Simulation summary

Task: estimate the DFT (PBE) result for the (111) surface plane of alpha-germanium (9.8 Å film, hydrogen-capped).
Answer: calculated min. direct gap 0.566 eV

Q: What does DFT (PBE) give for Ba6 O3 Pb4 S1 Sr6 (Fmm2, #42)?
A: The DOS within ~0.4 eV of EF is 0.143 states/eV per atom.

Q: What does SevenNet-0 (machine-learned potential) give for carbon substituting for nitrogen (site 2 of 2) in beta-tin nitride (1 in 16)?
A: The substitutional energy is 2.44 eV.

Task: estimate the r2SCAN+D3(BJ) result for Al3 C4 Ga1 Li4 (P-43m, #215).
Answer: calculated electronic band gap 1.39 eV

Q: What does DFT (PBEsol) give for a neutral cadmium-site vacancy in wurtzite cadmium sulfide (36-atom cell, Cd-rich)?
A: The formation energy E_f is 4.06 eV.

Task: estimate the RPBE result for the (100) surface plane of Ge1 Pt2 Si1 (Pmn2_1, #31) (5.4 Å film) (remark: doubtful).
Answer: DOS within ~0.2 eV of EF 0.449 states/eV per atom

Task: estimate the PBE0@PBE result for the (010) surface plane of Al3 As1 P2 (Imm2, #44) (11.8 Å film).
Answer: E_vac − E_CBM 3.96 eV

Task: estimate the r2SCAN meta-GGA result for a neutral silicon-site vacancy (next to 3 C) in C1 Si3 (P3m1, #156) (36-atom cell, Si-rich).
Answer: formation energy E_f -0.36 eV